Computed values

O vacancy decorated with 2 F atoms in the interfacial region of Si4O5N2 on Si(001), d_int = 0.6 Å (in Si, from interface #2) / HSE06 (remark: one site in one model; a metastable level; a nearby site is lower; a lower state of another sort isn't counted; this method missed its lab check) / (+2/+1) charge transition level above the Si VBM 0.03 eV
atomic N adsorbed on Ru(0001) precovered with 1.3 dmpd per nm², 1.59 nm² cell, dmpd: 2,4-dimethylpentadienyl / optB88-vdW//rev-vdW-DF2 (remark: the same calculation in rev-vdW-DF2 missed its lab check on clean surfaces; the clean surface's cell may differ in width) / adsorption energy relative to that on the clean surface (positive = destabilized) -0.03 eV
amorphous indium gallium zinc oxide with an atomic ratio of In:Ga:Zn = 3:2:1, O atom (bonded to 1 In and 2 Ga; 2.64 Å from the defect) at interstitial H (charge -1; as H on metal; nearest metals In at 1.8 Å, In at 1.9 Å, Ga at 2.9 Å, Ga at 3.0 Å and Ga at 3.1 Å) / HSE06 on r²SCAN geometries (remark: such values missed their lab check; a learned potential made the glass; usually not the lowest form at this charge; includes a lasting rearrangement of the glass) / ¹⁷O quadrupolar coupling constant C_Q 6.22 MHz
trigonal YOF, P_O / HSE06 (remark: a further charge may be stable; not checked against measurements) / highest stable charge state 7 e
O vacancy decorated with 2 H atoms in the interfacial region of HfO2 on GaN(0001), depth 0.8 Å in a-HfO2 from interface 1 with the Ga face (0001) of GaN / HSE06 (remark: one site in one model; shallow levels aren't counted; the passivant doesn't stay bonded at the defect; includes a wider rearrangement of the stack) / equilibrium trap charge state with the Fermi level at E_v of GaN 4 e / stable charge state at the CBM of GaN 0.00 e
amorphous indium gallium zinc oxide with an atomic ratio of In:Ga:Zn = 3:1:2, O atom (bonded to 2 In and 1 Ga; 3.22 Å from the defect) at an O vacancy holding one H (charge +1; as H on metal; the missing O was bonded to 1 In and 2 Zn; nearest metals Zn at 1.9 Å, Zn at 2.0 Å, In at 2.1 Å, In at 3.3 Å and Ga at 3.4 Å) / r2SCAN (remark: not checked against measurements; a learned potential made the glass; without the cell's charged background, about 0.2 eV higher per unit of positive charge; with the core hole its sign may differ) / initial-state O 1s core-level shift (CLS) from the mean O binding energy in the defect-free film 0.16 eV / change in the atom's initial-state O 1s binding energy on introducing the defect 0.06 eV
Al(C2H5)3 on Al/Co-terminated CoAl(110) with 2.2 preadsorbed CH2CHCH2 per nm², in-plane cell area 0.91 nm² / rev-vdW-DF2 (remark: an adsorbed state may be short-lived) / smallest bond length between Al of the adsorbate and Co of the surface 2.71 Å / shortest bond between an Al atom of the adsorbate and an Al atom of the surface 3.12 Å / d_max(Al-C) within the adsorbate 2.06 Å / longest C-C bond length in the adsorbate 1.54 Å / d_C–H of the adsorbed species 1.14 Å
aqueous oxidation of the Si-H bond of Si-H at a corner of a ten-atom cage cut from silicon and capped with H, as on a (111) face (a cluster model of silicon) by H2SO5, 1 mol dm⁻³ preassociated etchant, 3 further water molecules treated explicitly, oxidation in one elementary step / ωB97M-V/SMD//B3LYP-D4 (remark: this method missed its lab check; probably too high, as this functional overestimates saddles with a long O-O bond) / electronic energy of the transition state relative to the separated reactants (Si-O forms, H-O forms, Si-H breaks, O-O breaks and H transfer) 97.2 kJ/mol
CoSi [P2_13, #198], randomly placed interstitial O atoms, defect-to-lattice-site ratio 3.1:100, initial spin moments aligned parallel, no thermal displacements, directional average / LDA + Kubo-Greenwood on PBEsol geometries (remark: not checked against measurements; unreliable and perhaps mostly an artifact, as the method gives even the perfect crystal a sizable resistivity; the host has few or slow carriers, so it may be off severalfold) / spin-resolved residual resistivity for spin aligned with the starting magnetization 1000 uOhm cm / spin-resolved residual resistivity for spin opposite to the starting magnetization 1000 uOhm cm
initially bare Al(111), then modified (added Br: 1.2 per nm²), recoil ejection of AlBr from the surface, kick along the outward normal to the group AlBr as a whole, which has 6 Al-Al bonds to the surface and whose Al lies 2.37 Å below the highest atom, 0.83 nm² cell at 0 K, one trajectory after a recoil of 2.963 eV / r²SCAN molecular dynamics / maximum magnitude of the restoring force acting on the outgoing AlBr 1.50 eV/Å / AlBr displacement along the outward normal at peak force 1.65 Å / off-normal angle of the AlBr trajectory as it gets clear of the surface 1 deg / lateral center-of-mass kinetic energy of AlBr upon detachment from the surface 0.00 eV / KE_rot + KE_vib of AlBr as it clears the surface 0.02 eV / lattice kinetic energy as the departing AlBr clears the slab 0.14 eV
α-AlF3 [R-3c, No. 167], substitutional bismuth impurity at the aluminum site / r²SCAN with HSE06 band edges (remark: the carriers may be the host's own; a charge may not be stable) / highest stable charge state 2 e
near-interface H-decorated N_C defect in the polar-face SiO2/4H-SiC stack, d = 3.9 Å into 4H-SiC, interface 1: SiO2/Si-face 4H-SiC(0001) / r2SCAN (remark: one site in one model; a metastable level in HSE06; the passivant doesn't stay bonded at the defect; the same calculation in HSE06 missed its lab check) / position of the +1/0 charge transition level relative to the valence-band maximum of 4H-SiC 0.28 eV